Computed values

Q: What does DFT-PBEsol give for Ag₂CdI₄ (space group P4̄2m)?
A: The B_0 is 16 GPa.

Q: What does DFT-PBEsol give for Zn2SnO4 (space group I-42d)?
A: The lowest Γ-point phonon frequency excluding acoustic modes (imaginary reported as negative) is -39.65 1/cm.

Task: estimate the DFT (r2SCAN) result for RbCu₄P₃ (space group R3̄m).
Answer: formation energy from the elements -0.16 eV atom⁻¹

Q: What does DFT-PBEsol give for CdHg₃Te₄ (space group R3m) (at a pressure of 0.5 GPa) (remark: without LO-TO splitting)?
A: The top zone-centre optical mode is 150 1/cm.

Task: estimate the PBEsol+D3 result for BaCaTe2 (space group R-3m).
Answer: calculated direct band gap 2.284 eV

Task: estimate the hybrid DFT (HSE06) result for ZnBr₃ (space group C2) (with the lattice vectors of CdBr₃) (remark: doubtful: it relaxed to a cell whose proportions differ from the given one's by over 8%; without LO-TO splitting).
Answer: top zone-centre optical mode 217 1/cm

Task: estimate the DFT (r2SCAN) result for CaPbCdO₂Cl₂ (space group Cm).
Answer: unit-cell edge length a 12.49 Å, length of lattice vector b 3.827 Å, lattice parameter c 7.248 Å, calculated density 5.268 g/cc, mean distance to the closest neighbouring atom 2.363 Å and β angle of the conventional unit cell 122.7 deg

Q: What does DFT-PBEsol give for TiAgCl₆ (space group P1̄) (remark: without LO-TO splitting)?
A: The top zone-centre optical mode is 387 1/cm.

Q: What does hybrid DFT (HSE06) give for BiAlO₂S (space group P4mm)?
A: The calculated band gap E_g is 3.04 eV.

Task: estimate the DFT-PBEsol result for NiCu2Al3 (space group P-3m1) (remark: without LO-TO splitting).
Answer: top zone-centre optical mode 335 1/cm

Q: What does DFT (r2SCAN) give for famatinite-type Cu₃AsSe₄ ([001] axis strained uniaxially by -0.8%) (remark: without LO-TO splitting)?
A: The top zone-centre optical mode is 228 1/cm.

Q: What does hybrid DFT (HSE06) give for ScGaAl₂N₄ (space group Pm) (at a pressure of 4 GPa)?
A: The calculated band gap E_g is 4.46 eV.

Q: What does r2SCAN+rVV10 give for PbZn₄SSe₄ (space group I4̄m2)?
A: The effective mass of electrons is 0.59 m_0.

Task: estimate the DFT-PBEsol result for Cs₂PdH₄ (space group P4₂/mnm) ([001] axis strained uniaxially by +3.6%).
Answer: energy relative to the unstrained structure 1.271 meV per atom and σ (uniaxial, tension positive) 0.491 GPa

Task: estimate the rSCAN result for HfRu4Zn2Ge (space group P4/mmm).
Answer: mean atomic volume 14.2 A^3/atom

Q: What does PBEsol+SOC give for CoTe₅ (space group P2/m) (at a pressure of 2 GPa)?
A: The average DOS within approximately ±0.2 eV of the Fermi level is 0.572 states/eV per atom.

Task: estimate the HSE06+D3(BJ) result for GaSb₃SeTe₅ (space group Pm).
Answer: mean atomic volume 28.4 A^3/atom

Task: estimate the DD-r2SCANH result for BaAl₂TiO₆ (space group R3̄).
Answer: calculated band gap E_g 6.64 eV

Task: estimate the PET-MAD-S 1.6 (machine-learned potential) result for In₅AlP₄As₂ (space group P3m1) (+2.4% isotropic strain within the (0001) plane) (remark: without LO-TO splitting).
Answer: top zone-centre optical mode 416 1/cm

Q: What does DFT (r2SCAN) give for Cs₂CoClF₅ (space group I4mm) (remark: doubtful: the run may have ended in a false, metastable or unconverged electronic or spin state)?
A: The effective mass of electrons is 5.90 m_0.

Task: estimate the DFT (r2SCAN) result for Co2InGe2 (space group P-3m1).
Answer: formation energy from the elements 0.07 eV atom⁻¹

Task: estimate the HISS result for Cd4Zn3S5Te2 (space group R3m) (at 1.5 GPa).
Answer: calculated band gap E_g 0.82 eV

Q: What does DFT-PBEsol give for Na₂CdSiSe₂Te₂ (space group C2)?
A: The mean bond length between the Na site and its 4 nearest neighbours is 3.101 Å.

Q: What does MACE-MPA-0 (machine-learned potential) give for Sc₂InSb (space group R3̄m)?
A: The C44 is 41.59 GPa, the Poisson's ratio (Hill) is 0.307, the longitudinal sound velocity v_l (polycrystalline) is 3.850 km/s, the v_t (polycrystal) is 2.030 km/s and the Debye temperature from elastic wave velocities is 229.0 K.